First-principles data

amorphous Ga-Zn oxide (Ga:Zn = 1:1), Zn atom (bonded to 3 O at 1.88 to 1.99 Å), defect-free, quenched sample 2 | r2SCAN with semicore states (remark: such values missed their lab check; a learned potential made the glass) | zinc-67 quadrupolar coupling C_Q 46.5 MHz
amorphous indium gallium zinc oxide with an atomic ratio of In:Ga:Zn = 5:1:6, Zn atom (bonded to 5 O; to 4 O without the defect; 3.67 Å from the defect) at an O vacancy (charge 0; the missing O was bonded to 4 In; nearest metals In at 1.5 Å, In at 2.1 Å, In at 2.2 Å, In at 2.6 Å and Zn at 3.7 Å) | r2SCAN (remark: such values missed their lab check; a learned potential made the glass) | zinc-67 quadrupolar coupling C_Q -22.6 MHz | electric-field-gradient (EFG) asymmetry η 0.72